[r2SCAN+D3(BJ)] CaMgPt2Al (space group I-4m2), (100) surface, 6.1-Å-thick slab (remark: doubtful: it includes the strain energy of another functional's geometry): surface energy = 1.38 J/m²
[DFT (LDA)] Mg2CdZn2Te5 (space group I-4m2), (100) surface, 8.9 Å film: ionization energy = 5.60 eV
[DFT (r2SCAN)] PdAl2 (space group Fm-3m), Pb substituting for Al, 1 in 32 (remark: doubtful): substitution energy = 1.22 eV
[hybrid DFT (HSE06)] A15 V3Sb, Sn substituting for Sb, 1 in every 8 substituted: mean density of states in a window of roughly ±0.4 eV centred on E_F = 0.405 states/eV per atom
[r2SCAN+D3(BJ)-ATM+SOC] Al2PSb (space group R3m), (11-20) surface, 4.1-Å-thick slab: ionization energy = 5.71 eV
[DFT (LDA)] Hf2NbGa, (110) film, about 7 Å thick, with Al for the outermost Ga: vacuum work function = 4.64 eV
[DFT (LDA)] Ag2SiS3 (space group Cmc21), (100) surface, 5.7 Å film: ionization energy = 5.95 eV
[DFT (PBEsol)] Rb2UO4 (space group I4/mmm), neutral U vacancy, 35-atom cell: mean outward NN displacement Δr around the defect = 0.373 Å, greatest distance moved by any host atom = 0.466 Å
[DFT (LDA)] In2GaP3 (space group Pmm2), Ge substituting for P (site 4 of 4), 1 in 12 (remark: doubtful: it includes the strain energy of another functional's geometry): substitution energy = 1.39 eV
[DFT (LDA)] Ag3O4, (010) film, about 9 Å thick, with C for the outermost O: mean density of states in a window of roughly ±0.2 eV centred on E_F = 0.396 states/eV per atom
[mBEEF] Sc2GeTe (space group R-3m), Sb substituting for Te, 1 in every 7 substituted (remark: doubtful: it includes the strain energy of another functional's geometry): substitution energy = 1.16 eV
[rev-vdW-DF2] Hf2ZrTiSe8 (space group P1), Sb substituting for Se (site 4 of 8), 1 in every 16 substituted: calculated gap between the highest occupied and lowest unoccupied levels = 0.000 eV